{"formula": "SiO2(101) surface (α-cristobalite) bearing 4.9 OH/nm² as single silanols", "case": "reaction O-Ni(C5H5)* + H2O → O-Ni(OH)* + CpH (co-reactant's ligand exchange; following O-H* + NiCp2 → O-Ni(C5H5)* + CpH; the grafted Ni is bonded to one O of the surface), 1.63 nm² simulation cell", "xc": "transition-state theory on rev-vdW-DF2//r²SCAN+rVV10", "remark": "r2SCAN+rVV10 missed its lab check on barriers; a higher saddle may lie on the way; the products lie above the transition state", "log10 of the rate of crossing the barrier in s⁻¹ (from the gas at 1 Torr, per free site, 100 °C)": -9.0, "log10 of the rate of crossing the barrier in s⁻¹ (from the gas at 1 Torr, per free site, 200 °C)": -6.7, "log10 of the rate of crossing the barrier in s⁻¹ (from the gas at 1 Torr, per free site, 300 °C)": -5.2, "log10 of the rate of crossing the barrier in s⁻¹ (from the gas at 1 Torr, per free site, 400 °C)": -4.2, "log10 of the rate constant of crossing the barrier in s⁻¹ (from the adsorbed state, 100 °C)": -5.3, "log10 of the rate constant of crossing the barrier in s⁻¹ (from the adsorbed state, 200 °C)": -1.5}
{"formula": "amorphous In-Ga oxide (In:Ga = 1:5)", "case": "O atom (bonded to 1 In and 2 Ga; to 2 In and 1 Ga without the defect; 2.33 Å from the defect) at interstitial H (charge -1; as a hydroxyl; nearest metals Ga at 2.2 Å, In at 2.6 Å, Ga at 2.8 Å, Ga at 2.8 Å and Ga at 3.1 Å)", "xc": "DFT-r2SCAN", "remark": "not checked against measurements; a learned potential made the glass; metals trap two of the electrons, and in HSE06 such forms are almost never as stable as charge +1; includes a lasting rearrangement of the glass; without the cell's charged background, about 0.2 eV higher per unit of positive charge; with the core hole its sign may differ", "initial-state O 1s binding-energy shift (relative to its element's mean in the defect-free film) [eV]": -0.27, "initial-state O 1s binding-energy shift (relative to the same atom without the defect) [eV]": 0.32}
{"formula": "otherwise H-covered Ge(001)-2×1", "case": "reaction GeCl3* + H* → GeCl2* + HCl(g) (elimination from an adsorbed fragment; the group's Cl leaves with the other site's H) at neighbouring atoms of two dimers in one row (Ge-GeCl3 and Ge-H), 2.56 nm² cell", "xc": "r²SCAN+rVV10", "remark": "not checked against measurements; the path ends above the lowest product, and the step's own rise may be far lower; the path's product lies well above the lowest", "overall barrier (largest rise from any state to a later one, desorption included) [eV]": 2.30}
{"formula": "Ir(100) surface carrying 10.2 adsorbed nitrogen atoms per nm², with no termination before adsorption", "case": "in-plane supercell area: 1.18 nm2", "xc": "rev-vdW-DF2//r²SCAN+rVV10", "remark": "a rebuilt layer, which a real surface needn't reach; r2SCAN+rVV10 missed its lab check on level shifts", "work function [eV]": 5.86, "change in work function from the unmodified surface [eV]": 0.06}
{"formula": "aqueous-phase Ge–H bond breaking by the NH2O⁻ ion in GeH2(GeH3)-H (a molecular model of germanium)", "case": "3 additional explicit water molecules, 1 M etchant, associative mechanism", "xc": "ωB97M-V/C-PCM//B3LYP-D4", "remark": "this method missed its lab check; ωB97M-V's barriers for Ge and SiGe are far above those from measured etch rates", "Gibbs energy barrier at 25 °C (largest rise from the reactants or any minimum reached first) [kJ/mol]": 123.0, "log10 of the Eyring rate per bond in s⁻¹ (25 °C, 1 mol/L of etchant)": -8.8}
{"formula": "amorphous form of Ga2O3", "case": "O atom (bonded to 4 Ga; 2.59 Å from the defect) at an O vacancy holding two H (charge +2; as one H on metal and a hydroxyl; the missing O was bonded to 3 Ga; nearest metals Ga at 1.7 Å, Ga at 2.1 Å, Ga at 2.9 Å, Ga at 3.3 Å and Ga at 3.4 Å)", "xc": "DFT-r2SCAN", "remark": "such values missed their lab check; a learned potential made the glass", "quadrupole coupling C_Q of ¹⁷O [MHz]": 2.80, "field-gradient asymmetry η": 0.12}
{"formula": "amorphous HfO2 film on amorphous InGa3Zn2O8", "case": "O atom (bonded to 1 Ga at 1.90 Å, 1 Zn at 1.99 Å and 1 Hf at 2.03 Å; 3.1 Å from the defect's centre; 0.2 Å into the amorphous InGa3Zn2O8 from the interface) at a Ga vacancy with added 3 H (charge 0; 2.5 Å into the amorphous InGa3Zn2O8 from the interface) in a stack", "xc": "r²SCAN ΔSCF on HSE06 geometries", "remark": "atoms' shifts narrowly missed their lab check; one small model of the interface", "core-level O 1s binding-energy shift (relative to the same atom without the defect) [eV]": 0.07}
{"formula": "amorphous InZnO_x (In/Zn = 1/5)", "case": "O atom (bonded to 4 Zn; 2.97 Å from the defect) at an O vacancy holding one H (charge -1; as H on metal; the missing O was bonded to 1 In and 3 Zn; nearest metals Zn at 1.8 Å, Zn at 2.0 Å, Zn at 2.2 Å, In at 2.7 Å and Zn at 3.0 Å)", "xc": "DFT-r2SCAN", "remark": "such values missed their lab check; a learned potential made the glass; it may ionize in a larger cell; metals trap two of the electrons, and in HSE06 such forms are almost never as stable as charge +1; includes a lasting rearrangement of the glass", "quadrupole coupling C_Q of ¹⁷O [MHz]": 3.34, "field-gradient asymmetry η": 0.48}
{"formula": "Re_4/θ-TaN(0001) with 1 ML NH occupying the next N sites", "case": "lowest-energy 3D or upright configuration", "xc": "DFT-PBEsol", "remark": "an idealized termination", "shortest Re-Re distance within the cluster [Å]": 2.19, "shortest distance to a surface N atom [Å]": 1.98, "net Bader charge on the cluster [e]": 1.24, "net Hirshfeld spin moment on the cluster [μB]": 0.3, "adhesion energy against the free cluster frozen in this shape (positive if bound) [eV]": 6.86}
{"formula": "amorphous GaZnO_x (Ga/Zn = 2/1)", "case": "Ga atom (bonded to 4 O at 1.84 to 1.95 Å), melt-quench model no. 8, without defects", "xc": "r²SCAN with semicore states", "remark": "such values missed their lab check; a learned potential made the glass", "quadrupole coupling C_Q of ⁷¹Ga [MHz]": 16.8}
{"formula": "bare GaN(10-10)", "case": "surface N atom (bonded to H and 3 Ga; level with the adsorbate-free surface's top heavy atom) beside reacted HCl (split into Cl (on Ga) and H (on N)), coverage 1.01 per nm²", "xc": "r²SCAN ΔSCF on r²SCAN+rVV10 geometries", "remark": "its lab check passed, but had no case like this; other products may be lower", "core-level N 1s binding energy (from the vacuum level of the adsorbate-free surface, calibrated to one measured line) [eV]": 402.67, "core-level N 1s binding-energy shift (relative to the substrate's own line) [eV]": 0.88, "initial-state part of the N 1s shift (relative to the substrate's own line) [eV]": 0.14, "final-state (screening) part of the N 1s shift (relative to the substrate's own line) [eV]": 0.74}
{"formula": "reaction HI* → H* + I* on Ru(0001) precovered with 3.1 Me-amd per nm²", "case": "1.59 nm² cell, Me-amd: N,N'-dimethylacetamidinate", "xc": "harmonic transition-state theory on rev-vdW-DF2", "remark": "this method missed its lab check on clean surfaces' barriers; the saddle is mainly another motion than the bond's breaking", "log10 of the forward rate constant in s⁻¹ (200 °C)": 10.2, "log10 of the forward rate constant in s⁻¹ (300 °C)": 10.5, "log10 of the forward rate constant in s⁻¹ (400 °C)": 10.7, "log10 of the backward rate constant in s⁻¹ (300 °C, per site at unit coverages)": -8.7}
{"formula": "breaking of the Si-O bond in a cluster model of SiO2, Si(OSiH3)F2-OSiH3, on reaction with H3PO4 in the aqueous phase", "case": "no extra explicit H2O, [etchant] = 1 M, associative mechanism", "xc": "PBE0-D3(BJ)/SMD//B3LYP-D4", "remark": "this method missed its lab check", "Gibbs energy of the reactant complex relative to the separated reactants (25 °C) [kJ/mol]": 27.9, "Gibbs energy of the first transition state relative to the separated reactants (Si-O forms, 25 °C) [kJ/mol]": 46.2, "Gibbs energy of the intermediate relative to the separated reactants (adduct, 25 °C) [kJ/mol]": 36.9, "Gibbs energy of the second transition state relative to the separated reactants (Si-O breaks and H transfer, 25 °C) [kJ/mol]": 59.0, "Gibbs energy of the product complex relative to the separated reactants (25 °C) [kJ/mol]": 37.4}
{"formula": "amorphous GaZnO_x (Ga/Zn = 1/5)", "case": "Zn atom (bonded to 4 O at 1.95 to 2.09 Å) (the lower in coupling of 2 such), melt-quench model no. 6, without defects", "xc": "LAK on r²SCAN geometries", "remark": "such values missed their lab check; a learned potential made the glass", "quadrupole coupling C_Q of ⁶⁷Zn [MHz]": 35.5}
{"formula": "hydrogen at the coincidence-lattice interface of rhodium (111) with the oxygen-terminated (0001) face of α-quartz SiO2", "case": "solute coverage 1 atom per 0.81 nm², 13:4 coincidence cell, 13.9° rotation, SiO2 strained -1.5% and -1.5%", "xc": "RPBE", "remark": "the same calculation in r2SCAN missed its lab check; an idealized interface, with no sites tried inside the SiO2; the fracture surfaces are metastable; the bare oxygen-rich face may have a lower form", "Rice-Wang change in the work of separation per solute atom (negative if embrittling) (solute on the Rh fracture surface) [eV]": -0.08}
{"formula": "reduced-density amorphous InGaZnO4 (ρ = 5.24 g cm⁻³)", "case": "O atom (neighbours Zn at 1.95 Å (which has 4 O), Zn at 1.96 Å (3 O), Zn at 2.05 Å (3 O), In at 2.13 Å (5 O); 3.35 Å from the defect) at an O vacancy (charge 0; the missing O was bonded to 1 In and 2 Zn; nearest metals Zn at 1.6 Å, In at 1.8 Å, Zn at 2.1 Å, Zn at 3.8 Å and In at 4.0 Å)", "xc": "r²SCAN with half a core hole", "remark": "such values missed their lab check; a learned potential made the glass", "shift of the onset of the O K-edge absorption (relative to the same atom without the defect) [eV]": -0.25, "shift of the centroid of the O K-edge absorption (relative to the same atom without the defect) [eV]": 0.28}
{"formula": "the aqueous conversion of [Cr(C6H6O7)(H2O)4]⁺ (octahedral, quartet, ligand bound by 1 alcohol O and 1 carboxyl O, protonated at carboxyl O ×2) to [Cr(C6H6O7)(H2O)3]⁺ (octahedral, quartet, ligand bound by 1 alcohol OH and 2 carboxyl O, protonated at carboxyl O and coordinated alcohol O)", "case": "balanced by liquid water; ligand, in any protonation state: citrate", "xc": "ωB97M-V/SMD//B3LYP-D4 with no outer waters", "remark": "not checked against measurements", "standard Gibbs energy change at 25 °C [kJ/mol]": -10.9}
{"formula": "In-Ga-Zn oxide (amorphous, 1:3:2 metal atomic ratio)", "case": "Zn atom (bonded to 4 O; 3.36 Å from the defect) at interstitial H (charge -1; as a hydroxyl; nearest metals Zn at 2.4 Å, Ga at 2.4 Å, In at 2.7 Å, Zn at 2.8 Å and Zn at 2.8 Å)", "xc": "HSE06 on r²SCAN geometries", "remark": "such values missed their lab check; a learned potential made the glass; metals trap two of the electrons, and in HSE06 such forms are almost never as stable as charge +1", "quadrupole coupling C_Q of ⁶⁷Zn [MHz]": 16.7}
{"formula": "surface-bound SiFI on silicon-terminated Mo5Si3(110)", "xc": "r²SCAN+rVV10//rev-vdW-DF2", "remark": "the same calculation in rev-vdW-DF2 missed its lab check", "formation energy (against HF(g), SiH4(g), HI(g) and H2(g)) [eV]": -3.14}
{"formula": "zinc-blende GaP", "case": "complex of sulfur substituting for phosphorus and sulfur substituting for phosphorus, charge +1, spin 1/2, about C2v symmetry, nucleus: S with 4 Ga at 2.38 to 2.53 Å, part of the defect, 2.53 Å from the atom with the most spin, mean of 2 alike", "xc": "r²SCAN on HSE06 geometries", "remark": "this charge is never the stable one", "quadrupole coupling eQVzz/h of ³³S [MHz]": 5.74, "net spin on the atom (in its Voronoi cell) [electrons]": 0.104}
{"formula": "the reaction Co(iPr-amd)2* + H* → Co(iPr-amd)* + HiPr-amd* on Co/Si-terminated CoSi2(110)", "case": "HiPr-amd: N,N'-diisopropylacetamidine, iPr-amd: N,N'-diisopropylacetamidinate", "xc": "RPBE//rev-vdW-DF2", "remark": "the saddle is only one stage's, and another may be higher; the barrier may be far too high, as the path may not begin at the reactant's lowest pose; DFT didn't follow the whole path", "activation barrier from the separately adsorbed reactants [eV]": 0.63}
{"formula": "regular Si-O bond near the SiO2/Si(001) interface", "case": "0.7 Å into the amorphous SiO2 from interface 1, total charge 0, reaction: among the atoms of Si-O + HCl, a step that breaks Cl-H and forms Si-Cl and O-H", "xc": "DFT-HSE06", "remark": "one path at one site in one model; a more direct path may be much lower; not checked against measurements", "forward barrier [eV]": 1.67, "reverse barrier [eV]": 0.19}
{"formula": "amorphous In-Zn oxide (In:Zn = 5:1)", "case": "In atom (bonded to 5 O; 3.94 Å from the defect) at an O vacancy (charge +2; the missing O was bonded to 4 In; nearest metals In at 1.8 Å, In at 2.4 Å, In at 2.9 Å, In at 3.0 Å and Zn at 3.2 Å)", "xc": "LAK on r²SCAN geometries", "remark": "such values missed their lab check, which had only other elements; a learned potential made the glass", "quadrupole coupling C_Q of ¹¹⁵In [MHz]": -272}
{"formula": "clean W(110)", "case": "C atom (bonded to H, 2 C and Ru; C-C 1.44 to 1.47 Å, C-Ru 2.24 Å) of intact adsorbed (benzene)(1,3-cyclohexadiene)ruthenium, at a coverage of 0.88/nm²", "xc": "RPBE ΔSCF on r²SCAN+rVV10 geometries", "remark": "not checked against measurements; partly dissociated, with a bond stretched by over 18%", "core-level C 1s binding-energy shift (relative to C bonded to H, 2 C and Ru in gaseous Ru(C6H6)(chd), 1.42, 1.43 and 2.13 Å from its heavy neighbours, after adding the adsorbate-free surface's work function) [eV]": -0.61}
{"formula": "amorphous InGaO_x (In/Ga = 1/2)", "case": "In atom (bonded to 5 O; 3.43 Å from the defect) at interstitial H (charge -1; as a hydroxyl; nearest metals Ga at 2.4 Å, Ga at 2.4 Å, Ga at 2.5 Å, In at 2.6 Å and Ga at 3.1 Å)", "xc": "DFT-r2SCAN", "remark": "not checked against measurements; a learned potential made the glass; metals trap two of the electrons, and in HSE06 such forms are almost never as stable as charge +1; includes a lasting rearrangement of the glass; without the cell's charged background, about 0.2 eV higher per unit of positive charge; with the core hole its sign may differ", "initial-state In 1s binding-energy shift (relative to its element's mean in the defect-free film) [eV]": 0.48, "initial-state In 1s binding-energy shift (relative to the same atom without the defect) [eV]": 0.02}
{"formula": "vacuum-separated ZrO2 (110) slab containing 8 cation planes and constructed from the tetragonal structure (space group P42/nmc)", "case": "(a, b, c) = (3.6, 3.6, 5.2) Å for indexing, 2:1 F-for-O exchange on both faces, 2 O replaced per face per 26 Å² cell", "xc": "HSE06 on r²SCAN+rVV10 geometries", "remark": "not checked against measurements; the bare film is only metastable; it may have no barrier to the lower form; only metastable", "energy change from the bare film (per O replaced by 2 F, taking up HF and giving off H2O, negative if favorable) [eV]": -2.534, "change in ionisation energy from the bare film (from the bulk band edge, mean of both faces) [eV]": 0.09}
{"formula": "wurtzite Al0.67Sc0.33N(0001) capacitor with short-circuited Pt(111) electrodes", "case": "8 cation planes thick, ordered alloy with zigzag chains of the rarer cation, fcc Pt strained to fit the film, single domain, with 1/3 O added for each outermost cation at its top interface, polarized toward the top interface", "xc": "r²SCAN+rVV10", "remark": "not checked against measurements; an interface reacted", "out-of-plane polarization in the film's middle as a share of the bulk's [%]": 95}
{"formula": "zinc-blende ZnS", "sg": "F-43m", "case": "Te on S's site, in the growth that favours it most, with chemical potentials relative to the elements of -1.14 eV for Te and -1.97 eV for S", "xc": "r²SCAN with HSE06 band edges", "remark": "not checked against measurements", "formation energy with Fermi level at valence band top (charge +1) [eV]": 0.29, "formation energy with Fermi level at valence band top (charge 0) [eV]": 0.54, "formation energy with Fermi level in mid gap [eV]": 0.54}
{"formula": "bare anatase TiO2(101)", "case": "surface Ti atom (bonded to 5 O, and to F of the adsorbate; 0.7 Å below the adsorbate-free surface's top heavy atom; one of 2 alike) beside intact adsorbed MoF6, coverage 0.86 per nm²", "xc": "HSE06 ΔSCF on r²SCAN+rVV10 geometries", "remark": "its lab check passed, but had no case like this; its calibration, in a metal, may not carry over; at best metastable, as a reacted form is lower; less sure for a transition metal in a compound", "core-level Ti 2p3/2 binding energy (from the vacuum level of the adsorbate-free surface, calibrated to one measured line) [eV]": 463.70}
{"formula": "HF2⁻ attack on Ge(OH)3-F in water leading to Ge–F cleavage", "case": "3 additional explicit water molecules, 1 M etchant, associative mechanism", "xc": "LC-ωPBE-D3(BJ)/SMD//B3LYP-D4", "remark": "this method missed its lab check", "Gibbs energy barrier at 25 °C (largest rise from the reactants or any minimum reached first) [kJ/mol]": 25.3, "log10 of the Eyring rate per bond in s⁻¹ (25 °C, 1 mol/L of etchant)": 8.4}
{"formula": "CH3NH_ads → CH3N_ads + H_ads on aluminum-terminated NiAl(100)", "xc": "r²SCAN+rVV10//rev-vdW-DF2", "remark": "not checked against measurements", "reaction energy (each species adsorbed separately) [eV]": 0.39}
{"formula": "BP (F-43m) with S on 6.25% of the P sites (2.7×10²¹ cm⁻³)", "case": "periodic array of neutral dopants, at the undoped r2SCAN lattice, site symmetry -43m", "xc": "DFT-r2SCAN", "remark": "not checked against measurements", "mean nearest-neighbor distance of S [Å]": 1.995, "displacement of S from the lattice site [Å]": 0.00, "mean nearest-neighbor distance of the replaced atom in the undoped host [Å]": 1.964}